Calculated properties

r2SCAN+rVV10 run on triclinic C₁₄H₁₃ClO₄ (No. 2) finished: calculated band gap = 3.0 eV
r²SCAN run on monoclinic CaMgAg (No. 12) finished: calculated band gap = 0.0 eV
HSE06 run on EuGdCuO4 (I4mm) finished: calculated band gap = 2.5 eV
HSE06 run on monoclinic TlGd(CO₃)₂ (No. 15) finished: calculated band gap = 5.7 eV
r²SCAN run on trigonal Zr₂AuZn₆ (No. 164) finished: calculated band gap = 0.0 eV
HSE06 run on monoclinic C₄H₁₈B₁₀N₂ (No. 15) finished: calculated band gap = 3.9 eV
HSE06 run on tetragonal Pt₅AlSb (No. 123) finished: calculated band gap = 0.0 eV
HSE06 run on monoclinic NH₄SbO₂ (No. 14) finished: calculated band gap = 3.9 eV
r²SCAN run on NaLiSn2S4 (Fmm2) finished: calculated band gap = 0.0 eV
r²SCAN run on tetragonal V₂Ni₉Si (No. 123) finished: calculated band gap = 0.0 eV
HSE06 run on orthorhombic CdCoSnO₄ (No. 74) finished: calculated band gap = 1.9 eV
HSE06 run on tetragonal CsRa₂Cr₂F₁₁ (No. 139) finished: calculated band gap = 5.9 eV
r²SCAN run on Ba2CuPoO6 (Fm-3m) finished: calculated band gap = 0.0 eV
r²SCAN run on Ta7Nb2Pd (P-1) finished: calculated band gap = 0.0 eV
r2SCAN+rVV10 run on K2LiTaSe4 (Fddd) finished: calculated band gap = 2.4 eV
HSE06 run on RbTlCuBr6 (P1) finished: calculated band gap = 2.0 eV
HSE06 run on cubic Li₂CdSn (No. 225) finished: calculated band gap = 0.0 eV
r²SCAN run on SrLaPd4 (F-43m) finished: calculated band gap = 0.0 eV
r²SCAN run on orthorhombic Na₂CoS₂ (No. 72) finished: calculated band gap = 1.4 eV
HSE06 run on rhombohedral K₂CdGeBr₆ (No. 146) finished: calculated band gap = 2.5 eV
HSE06 run on LiAlSiO4·H2O (Pna21) finished: calculated band gap = 6.7 eV
r²SCAN run on LaNiPdGa (P-3m1) finished: calculated band gap = 0.0 eV
r²SCAN run on tetragonal La₂RuIr₃P₄ (No. 115) finished: calculated band gap = 0.0 eV
HSE06 run on monoclinic LaIrF₇ (No. 14) finished: calculated band gap = 2.2 eV
HSE06 run on hexagonal AgTe₂ (No. 194) finished: calculated band gap = 0.0 eV
r²SCAN run on tetragonal Zr₂NbAu (No. 123) finished: calculated band gap = 0.0 eV
HSE06 run on TlV2Br6 (C2/m) finished: calculated band gap = 0.9 eV
r2SCAN+rVV10 run on monoclinic CsPaSe₂ (No. 11) finished: calculated band gap = 0.0 eV
HSE06 run on Zn4TeSe3 (R3m) finished: calculated band gap = 1.5 eV
HSE06 run on triclinic C₉H₉N₃O₆RbS₂V (No. 2) finished: calculated band gap = 2.7 eV
r²SCAN run on tetragonal Mo₂CuGa₅ (No. 115) finished: calculated band gap = 0.0 eV
HSE06 run on cubic BaPdSi (No. 198) finished: calculated band gap = 0.0 eV